LDA run on RhNb (space group P4/mmm) finished: N(E) within ~0.2 eV of E_F = 0.840 states/eV per atom, mean Fermi speed = 5.954 10⁵ m/s
LDA run on NiPtFe2 (space group Pmmm) finished: N(E) within ~0.2 eV of E_F = 0.831 states/eV per atom, mean Fermi speed = 3.075 10⁵ m/s, spin polarization ratio near the Fermi energy = -7.82 %, max. atomic spin moment m_s = 2.497 μB
optB88-vdW run on PtFe7 (space group Cmmm) finished: N(E) within ~0.2 eV of E_F = 0.904 states/eV per atom, spin polarization ratio near the Fermi energy = -1.60 %, max. atomic spin moment m_s = 2.683 μB
WC run on Al3CuNiRh (space group P4mm) finished: N(E) within ~0.2 eV of E_F = 0.309 states/eV per atom
PBE+D3(BJ) run on GaAgSSe (space group Pm) finished: N(E) within ~0.2 eV of E_F = 0.361 states/eV per atom
rev-vdW-DF2 run on TiMoSi4 (space group F222) finished: N(E) within ~0.2 eV of E_F = 0.354 states/eV per atom
PBEsol run on HgRbSe (space group Cmcm) finished: N(E) within ~0.2 eV of E_F = 1.134 states/eV per atom
PBE run on EuAgAs (space group P63/mmc) (remark: doubtful) finished: N(E) within ~0.2 eV of E_F = 0.608 states/eV per atom, spin polarization ratio near the Fermi energy = 93.97 %
r2SCAN run on C49 zirconium disilicide finished: N(E) within ~0.2 eV of E_F = 0.215 states/eV per atom
PBE run on ZrTiNbN3 (space group Imm2), -0.75% uniaxial strain along [100] finished: N(E) within ~0.2 eV of E_F = 0.407 states/eV per atom, total energy per atom referenced to zero strain = 0.744 meV/atom, uniaxial stress (tension positive) = -2.850 GPa
LDA run on HfSeTe (space group P3m1) finished: N(E) within ~0.2 eV of E_F = 0.236 states/eV per atom, mean Fermi speed = 4.294 10⁵ m/s, G_Hill = 27.12 GPa, aggregate Young's modulus Y (VRH) = 65.91 GPa, C11 = 99.64 GPa, C12 = 20.91 GPa
PBEsol run on AuNaCl2 (space group Amm2), on the lattice of NaAgCl2 (remark: doubtful) finished: N(E) within ~0.2 eV of E_F = 0.037 states/eV per atom
LDA run on AuCoAs4 (space group C2/m) finished: N(E) within ~0.2 eV of E_F = 0.554 states/eV per atom
r2SCAN run on WPdS3Se (space group P3m1), at 3 GPa finished: N(E) within ~0.2 eV of E_F = 0.241 states/eV per atom
PBEsol run on HfZrNb2N4 (space group Pmm2), -1% biaxial strain in the (001) plane finished: N(E) within ~0.2 eV of E_F = 0.421 states/eV per atom, total energy per atom referenced to zero strain = 4.480 meV/atom, half-trace of the in-plane stress tensor (compression negative) = -6.439 GPa
PBEsol run on bcc elemental antimony finished: N(E) within ~0.2 eV of E_F = 0.605 states/eV per atom
LDA run on CdCa2Sb (space group Amm2), on the lattice of Ca2GaSb finished: N(E) within ~0.2 eV of E_F = 0.277 states/eV per atom, mean Fermi speed = 4.557 10⁵ m/s
PBEsol run on Al3Cu2Ag (space group Fmm2), -0.8% biaxial strain in the (001) plane finished: N(E) within ~0.2 eV of E_F = 0.294 states/eV per atom, total energy per atom referenced to zero strain = 1.195 meV/atom, half-trace of the in-plane stress tensor (compression negative) = -1.646 GPa
PBE run on MoZrC2 (space group R-3m), -1.2% uniaxial strain along [0001] finished: N(E) within ~0.2 eV of E_F = 0.338 states/eV per atom, mean Fermi speed = 4.817 10⁵ m/s, total energy per atom referenced to zero strain = 2.296 meV/atom, uniaxial stress (tension positive) = -5.216 GPa
r2SCAN run on MoNbS4, freestanding sheet finished: N(E) within ~0.2 eV of E_F = 0.439 states/eV per atom
revTPSS run on CdSnSb2 (space group R3m), -3% biaxial strain in the (0001) plane finished: N(E) within ~0.2 eV of E_F = 0.217 states/eV per atom, mean Fermi speed = 5.364 10⁵ m/s
PBEsol run on rock-salt LaS (space group Fm-3m) finished: N(E) within ~0.2 eV of E_F = 0.531 states/eV per atom, mean Fermi speed = 7.451 10⁵ m/s, ħω_p (directional average) = 5.970 eV, direction-averaged resistivity scaling figure of merit (ρ_0λ) = 10.95 10⁻¹⁶ Ω m²
r2SCAN run on ThNi2Si2 (space group I4/mmm) finished: N(E) within ~0.2 eV of E_F = 0.535 states/eV per atom
WC run on Cu4TlS3 (space group P4/mmm) finished: N(E) within ~0.2 eV of E_F = 0.460 states/eV per atom